DFT results

According to r2SCAN meta-GGA, Ir at the Σ17 (530)[001] symmetric tilt boundary in bcc Mo (substituted for the most compressed Mo atom, one solute atom per 0.87 nm² of grain boundary) (remark: this method missed its lab check) has an energy of the segregated solute minus that of the solute on a substitutional site in bulk Mo of -0.88 eV. At the r2SCAN meta-GGA level, S at the Mo(110)/Ti(0001) coincidence interface (1 solute per 1.05 nm², 15:14 surface unit cell match, twist angle 0.4°, Ti strain 1.4% and -0.6%) (remark: not checked against measurements; an idealized interface, with no sites tried inside the Ti; the partner has distorted; a lower, rearranged form isn't counted) shows a segregation energy at the most stable site, relative to a substitutional site in bulk Mo (negative = favorable segregation) of -3.81 eV.